DFT results

hcp Tc [P6<sub>3</sub>/mmc]; r²SCAN; imaginary part of the interband dielectric function at 0.5 eV 101; imaginary part of the interband dielectric function at 0.75 eV 76; imaginary part of the interband dielectric function at 1 eV 49; imaginary part of the interband dielectric function at 1.25 eV 37; imaginary part of the interband dielectric function at 1.5 eV 35; imaginary part of the interband dielectric function at 2 eV 38
tetragonal Ag<sub>4</sub>PdMg<sub>5</sub> [P4/mmm]; r²SCAN; imaginary part of the interband dielectric function at 3 eV 4.8; imaginary part of the interband dielectric function at 5 eV 2.6